Q: What does r²SCAN+rVV10 give for polar orthorhombic (Pca21) ZrO2 with Ca on 3.12% of the cation sites and compensating vacancies on 1.56% of the O sites ((111) film at -3% biaxial strain, one quasi-random Zr31CaO63 cell)?
A: The mean net Bader charge of Ca is 1.57 e, the mean net Bader charge of Zr is 2.68 e and the mean net Bader charge of O is -1.34 e.